Calculated properties

Compound	Symmetry	System	Theory	Remark	Solute-vacancy binding energy (positive if they attract) [eV]
Ta2N	P-31m	Li migration by the vacancy mechanism, on Ta's site, paired with a vacancy of Ta	r2SCAN	not checked against measurements	0.24
TiN	#225	vacancy-assisted W migration, on Ti's site, paired with a vacancy of Ti	r2SCAN	not checked against measurements	0.23
WC	P-6m2	Li migration by the vacancy mechanism, on W's site, paired with a vacancy of W	r2SCAN	not checked against measurements	0.54
Nb4N3	I4/mmm	Ru migration by the vacancy mechanism, on Nb's site, paired with a vacancy of Nb	r2SCAN	not checked against measurements	0.11
RuAl	#221	vacancy-assisted Sn migration, on Ru's site, paired with a vacancy of Ru	r2SCAN	not checked against measurements; may not be converged with the cell's size	0.25
Nb2N	#162	vacancy-assisted Ag migration, on Nb's site, paired with a vacancy of Nb	PBEsol on r²SCAN geometries	not checked against measurements	0.33
NiAl	#221	vacancy-assisted Li migration, on Ni's site, paired with a vacancy of Ni	RPBE on r²SCAN geometries	not checked against measurements	0.05
MoSi2	#139	vacancy-assisted Al migration, on Si's site, paired with a vacancy of Si	optB86b-vdW on r²SCAN geometries	not checked against measurements; may not be converged with the cell's size	-0.15